r2SCAN molecular dynamics gives a recoiling O atom in InGaZnO4 (layered, Ga/Zn-ordered structure, axes b < a < c, bonded to 2 Ga and 2 Zn, 182-atom cell at 0 K, kicked along [-0.03 -1 -0.16], 44° from pointing at a bonded neighbour, on a line that passes 0.7 Å from the Ga atom 3.9 Å ahead) a maximum kinetic energy of any atom other than the PKA at a recoil energy of 11.9 eV of 1.3 eV and a maximum kinetic energy of any atom other than the PKA at a recoil energy of 14.3 eV of 1.4 eV.
r2SCAN molecular dynamics predicts that a primary S recoil in tungsten disulfide (2H polytype, coordinated by 3 W, 150-atom supercell, T = 0 K, r2SCAN+rVV10 lattice parameters, recoil direction about 3° from [10-10] and 65° from the direction to a bonded neighbor, impact parameter 1.4 Å with the W atom 3.7 Å ahead) (remark: may be off, as a trajectory didn't conserve energy well) has a maximum kinetic energy of any atom other than the PKA at a recoil energy of 24.8 eV of 3.7 eV.
r2SCAN molecular dynamics gives a primary In recoil in ordered In0.5Ga0.5As (CuAu-type ordered zincblende, As_4 first-neighbour shell, 144 atoms, T = 0 K, direction [-0.52 -0.3 1] at 24° to the closest bond, passing 1.1 Å from the As atom 2.4 Å ahead) a maximum kinetic energy of any atom other than the PKA at a recoil energy of 6.91 eV of 3.2 eV, a maximum kinetic energy of any atom other than the PKA at a recoil energy of 8.29 eV of 3.9 eV, a maximum kinetic energy of any atom other than the PKA at a recoil energy of 9.95 eV of 4.7 eV, a maximum kinetic energy of any atom other than the PKA at a recoil energy of 11.9 eV of 5.7 eV, a maximum kinetic energy of any atom other than the PKA at a recoil energy of 14.3 eV of 6.8 eV and a maximum kinetic energy of any atom other than the PKA at a recoil energy of 15.7 eV of 7.5 eV.
r2SCAN molecular dynamics predicts that a primary Hf recoil in hafnium oxide (monoclinic (baddeleyite), β = 99° with a < b < c, 7-coordinated by O, N = 192, T = 0 K, recoil direction d = [-0.6 -0.44 1], 25° from the direction to a bonded neighbour, 0.9 Å miss distance from the O atom 2.0 Å ahead) (remark: may be off, as a trajectory didn't conserve energy well) has a maximum kinetic energy of any atom other than the PKA at a recoil energy of 17.2 eV of 2.9 eV.
r2SCAN molecular dynamics gives a primary P recoil in cubic gallium phosphide (space group F-43m) (144-atom simulation box at 0 K, 4 bonded Ga neighbours, impulse along [0.75 0.4 1] at 54° to the direction towards one of them, P atom 3.6 Å forward along the recoil axis and 1.3 Å off it) a maximum kinetic energy of any atom other than the PKA at a recoil energy of 17.2 eV of 1.8 eV, a maximum kinetic energy of any atom other than the PKA at a recoil energy of 18.8 eV of 1.4 eV and a maximum kinetic energy of any atom other than the PKA at a recoil energy of 20.6 eV of 1.9 eV.
r2SCAN molecular dynamics predicts that a primary Sb recoil in cubic gallium antimonide (space group F-43m) (primary knock-on atom with 4 bonds to gallium, 0 K simulation cell of 144 atoms, launched roughly 3° off [111] and 68° from head-on toward a bonded neighbor, launch line passing 2.3 Å from the gallium atom 4.5 Å ahead) has a maximum kinetic energy of any atom other than the PKA at a recoil energy of 14.3 eV of 0.7 eV.